{"compound": "rocksalt zirconium(IV) carbide", "space_group": "Fm-3m, No. 225", "method": "WC", "electronic DOS in a window of about ±0.2 eV centered on the Fermi energy [states/eV per atom]": 0.155, "avg. Fermi velocity vF [10⁵ m/s]": 5.571}
{"compound": "NiSiTa (110)", "space_group": "F-43m, No. 216", "system": "9.9 Å thick", "method": "WC", "electronic DOS in a window of about ±0.2 eV centered on the Fermi energy [states/eV per atom]": 0.375}